Calculated properties

Compound  Symmetry  System  Theory  Result
rhombohedral Bi2Se3  R-3m  Si on Bi's site  HSE06 hybrid DFT  distance between Si and its nearest neighbor Se in the +1 charge state 2.29 angstrom; Δr(Si) from the lattice site, q = +1 0.72 angstrom
cubic ordered Mg$_{0.25}$Zn$_{0.75}$Se  P-43m, #215  interstitial silicon atom (Si$_\text{i}$), an ordered alloy  HSE06 hybrid DFT  distance between Si and its nearest neighbor Se in the +2 charge state 2.46 angstrom; distance between Si and its nearest neighbor Se in the +1 charge state 2.36 angstrom; distance between Si and its nearest neighbor Zn in the 0 charge state 2.29 angstrom